First-principles data

We ran PBEsol ΔSCF on r²SCAN+rVV10 geometries on a surface Al atom (bonded to 2 F and 3 O, and to N of the adsorbate; 0.8 Å below the adsorbate-free surface's top heavy atom; one of 2 alike) beside reacted NH (turned into FHN (with F from the slab, on Al)) on surface-fluorinated α-Al2O3(0001) bearing 15.3 bridge-bonded F per nm² (θ = 0.73 nm⁻²) (remark: its lab check passed, but had no case like this; its calibration, in a metal, may not carry over; other products may be lower) and found that its BE(Al 2p3/2) relative to E_vac of the surface prior to adsorption (single-line experimental calibration) is 80.87 eV.